Compound, Space group, System, Functional, Remark, Result
orthorhombic Sn3GeO8, Immm, V_Ge defect, r²SCAN with HSE06 band edges, further charges may be stable, photoluminescence linewidth at 300 K for recombination of a conduction-band electron with the defect in charge state +1 0.53 eV
2-MnP4, -, "S_P defect, site multiplicity 2, Wyckoff letter i, coordinates 0.24, 0.83, 0.12", r²SCAN with HSE06 band edges, -, emission bandwidth at 300 K for hole capture by a center of charge 0 0.35 eV
orthorhombic Ti3Sn7O20 (titanium tin oxide), Cmmm, "N_O defect, Wyckoff position 4h (0.19, 0, 0.5)", r²SCAN with HSE06 band edges, -, emission bandwidth at 300 K for hole capture by a center of charge -1 0.60 eV
Na2Te2O5, C2/c, interstitial Te, r²SCAN with HSE06 band edges, further charges may be stable, photoluminescence linewidth at 300 K for recombination of a conduction-band electron with the defect in charge state +2 0.65 eV
triclinic AgP15 (silver phosphide), P-1, "C_P defect, site multiplicity 2, Wyckoff letter i, coordinates 0.12, 0.65, 0.64", r²SCAN+rVV10 with HSE06 band edges, -, photoluminescence linewidth at 300 K for recombination of a conduction-band electron with the defect in charge state 0 0.23 eV
Mg3N2, Ia-3, Mg vacancy, r²SCAN with HSE06 band edges, -, photoluminescence linewidth at 300 K for recombination of a conduction-band electron with the defect in charge state -1 0.48 eV
ZnGa2Se4, P-42m, Ga vacancy, r²SCAN with HSE06 band edges, further charges may be stable, emission bandwidth at 300 K for hole capture by a center of charge -1 0.31 eV
zinc-blende CdS, F-43m, interstitial W, HSE06, further charges may be stable, photoluminescence linewidth at 300 K for recombination of a conduction-band electron with the defect in charge state +4 0.35 eV
ilmenite-type ZnGeO3, R-3, Li on Zn's site, r²SCAN with HSE06 band edges, -, photoluminescence linewidth at 300 K for recombination of a conduction-band electron with the defect in charge state 0 0.69 eV
BaAlNbO5, C2/c, interstitial H, r²SCAN with HSE06 band edges, -, emission bandwidth at 300 K for hole capture by a center of charge 0 0.71 eV
tetragonal SrZnAsF, P4/nmm, Co_Zn defect, r²SCAN with HSE06 band edges, -, emission bandwidth at 300 K for hole capture by a center of charge -1 0.29 eV
orthorhombic Bi4Se3S3, Pmc21, "Sn_Bi defect, Wyckoff position 2a (0, 0.09, 0)", r²SCAN+rVV10 with HSE06 band edges, further charges may be stable, photoluminescence linewidth at 300 K for recombination of a conduction-band electron with the defect in charge state 0 0.30 eV
monoclinic Sr2InTaO6 (strontium indium tantalum oxide), C2/m, In_Sr defect, r²SCAN with HSE06 band edges, -, emission bandwidth at 300 K for hole capture by a center of charge -1 0.66 eV
ilmenite-type CuVO3, R-3, Cl_O defect, r²SCAN with HSE06 band edges, further charges may be stable, emission bandwidth at 300 K for hole capture by a center of charge 0 0.27 eV
CdZnS2, Pmc21, Cd vacancy, r²SCAN with HSE06 band edges, further charges may be stable, photoluminescence linewidth at 300 K for recombination of a conduction-band electron with the defect in charge state -1 0.32 eV
ceria (CeO2), Fm-3m, V_O defect, r²SCAN with HSE06 band edges, further charges may be stable, emission bandwidth at 300 K for hole capture by a center of charge +1 0.48 eV
orthorhombic Sn7GeO16, Immm, "Al_Sn defect, Wyckoff position 2a (0, 0, 0)", r²SCAN with HSE06 band edges, further charges may be stable, photoluminescence linewidth at 300 K for recombination of a conduction-band electron with the defect in charge state 0 0.63 eV
GaAlN2, P3m1, interstitial N, r²SCAN with HSE06 band edges, -, photoluminescence linewidth at 300 K for recombination of a conduction-band electron with the defect in charge state 0 0.67 eV
tetragonal DyBi2O4I, P4/mmm, Te_I defect, r²SCAN with HSE06 band edges, -, photoluminescence linewidth at 300 K for recombination of a conduction-band electron with the defect in charge state 0 0.36 eV
cubic MgCd3Se4 (magnesium cadmium selenide), P-43m, Li_Mg defect, r²SCAN+rVV10 with HSE06 band edges, further charges may be stable, photoluminescence linewidth at 300 K for recombination of a conduction-band electron with the defect in charge state 0 0.41 eV
monoclinic ZnZrNb2O8 (zinc zirconium niobium oxide), P2, "Ti_Nb defect, Wyckoff position 1c at (0.5, 0.52, 0)", r²SCAN with HSE06 band edges, -, photoluminescence linewidth at 300 K for recombination of a conduction-band electron with the defect in charge state 0 0.62 eV
orthorhombic MgHf2O5 (magnesium hafnium oxide), Cmcm, Li_Mg defect, r²SCAN with HSE06 band edges, -, photoluminescence linewidth at 300 K for recombination of a conduction-band electron with the defect in charge state 0 0.80 eV
monoclinic Sr2ScSbO6, -, Sb_Sc defect, r²SCAN with HSE06 band edges, further charges may be stable, emission bandwidth at 300 K for hole capture by a center of charge 0 0.67 eV
monoclinic Sr2SiO4, -, "C_O defect, Wyckoff 4e, x = 0.35, y = 0.23, z = 0.82", HSE06, further charges may be stable, emission bandwidth at 300 K for hole capture by a center of charge -1 0.69 eV